* SnGeN2 (Ima2), -0.75% biaxial strain in the (001) plane: GGA-PBEsol directionally averaged hole effective mass (harmonic mean) 0.570 m_e, energy relative to the unstrained structure 1.313 meV atom⁻¹, average of the two in-plane principal stresses (tension taken as positive) -1.865 GPa
* Ta-Fe compound Ta7Fe6 (R-3m, rhombohedral): GGA-PBEsol average volume per atom 14.1 Å^3/atom
* Co2NiCu (Pmm2), -3.6% biaxial strain in the (001) plane: GGA-PBEsol average volume per atom 10.2 Å^3/atom
* cadmium palladium oxide (CdPdO2) (P4/mmm, tetragonal): MACE-MPA-0 (machine-learned potential) average volume per atom 12.6 Å^3/atom
* Cd2 Hg1 S2 Se1 (P3m1, trigonal), at a pressure of 1.5 GPa: HSE06@PBE computed minimum direct energy gap 0.996 eV
* NbSi4C3Ge2 (P3m1), at 9 GPa: GGA-PBE computed bandgap energy 0.00 eV
* Br3 Cs2 I3 Sn1 (Fmm2, orthorhombic), +1.5% [001]/[010] shear strain: GGA-PBEsol (remark: doubtful: the gap is so narrow that the bands may be inverted) directionally averaged hole effective mass (harmonic mean) 0.628 m_e
* platinum cobalt silicide (Pt3Co5Si8) (Cm, monoclinic): GGA-PBE mass density 8.747 g cm⁻³, average distance from each atom to its closest neighbor 2.307 Å, a 11.92 Å, b-axis length 6.674 Å, lattice parameter c 5.271 Å, lattice angle β of the conventional cell 90.55 degrees
* WMoSe4, sheet, +1.5% uniaxial strain in its plane, at right angles to a shortest lattice vector, other dimensions held: Stillinger-Weber (force field) softest optical mode frequency at q = 0 (negative if unstable) 120.7 cm^-1
* hafnium niobium titanium silicide (HfNb2TiSi8) (Cm, monoclinic): SevenNet-0 (machine-learned potential) average volume per atom 15.3 Å^3/atom
* SiO2 (silica) (C2/c, monoclinic), +3% [001] uniaxial strain: revPBE+D3(BJ) (remark: doubtful) directionally averaged hole effective mass (harmonic mean) 1.786 m_e
* GeSi2N4 (Pm), -2.4% biaxial strain in the (100) plane: GFN1-xTB (tight binding) directionally averaged hole effective mass (harmonic mean) 2.152 m_e, energy relative to the unstrained structure 12.96 meV atom⁻¹, average of the two in-plane principal stresses (tension taken as positive) -7.476 GPa